r2SCAN meta-GGA run on zinc oxide, complex of a hydrogen interstitial and a hydrogen interstitial (Hᵢ–Hᵢ), charge 0 (remark: such values missed their lab check, which had only other elements) finished: Zn 2p ΔBE (initial state, defective minus perfect crystal, 3-atom average at 2.1 Å from the defect center) = 0.18 eV, Zn 2p ΔBE (initial state, defective minus perfect crystal, 3-atom average at 2.6 Å from the defect center) = 0.12 eV, Zn 2p ΔBE (initial state, defective minus perfect crystal, 2-atom average at 3.9 Å from the defect center) = -0.04 eV